DFT results

| crystal | symmetry | functional | ΔHf [eV atom⁻¹] |
|---|---|---|---|
| Pb₂Hf₅ | Cmcm, no. 63 | r2SCAN+rVV10 | -0.10 |
| Pd₄Rh₂Nd₂B | P4/mmm, no. 123 | r2SCAN meta-GGA | -0.76 |